{"compound": "aqueous [Mn(OH)2(H2O)3]", "system": "distorted trigonal bipyramidal, sextet", "method": "B3LYP-D4/C-PCM with no outer waters", "bond length from Mn to hydroxide [Å]": 2.006, "shortest bond length from Mn to water [Å]": 2.251, "longest bond length from Mn to water [Å]": 2.327}